Calculated properties

With PBEsol on HSE06 geometries, we obtain for a Si vacancy (charge +1; spin moment 1 μB; 6.4 Å into the 4H-SiC from the interface at the C face (000-1) of 4H-SiC; nearest its centre are C at 0.5 Å, C at 1.7 Å and C at 1.7 Å) in a stack of SiO2/4H-SiC (polar faces) (remark: atoms' shifts narrowly missed their lab check; one small model of the interface; atoms move off their sites) an initial-state Si 2p binding-energy shift caused by the defect (mean over 3 atoms 3.1 Å from the defect's centre, the 3rd highest in value of 3 sorts there) of 0.28 eV, an initial-state Si 2p binding-energy shift caused by the defect (one atom 3.1 Å from the defect's centre, the 2nd highest in value of 3 sorts there) of 0.88 eV and an initial-state Si 2p binding-energy shift caused by the defect (mean over 2 atoms 3.1 Å from the defect's centre, the highest in value of 3 sorts there) of 0.96 eV.